## W3Mo5 (#5), +2.4% biaxial strain in the (001) plane, other dimensions held
DFT (PBEsol) results
theoretical band gap: 0.00 eV

## L12 NbRu3, at 5 GPa
DFT (PBEsol) results
remark: without LO-TO splitting
highest zone-center phonon: 220 cm⁻¹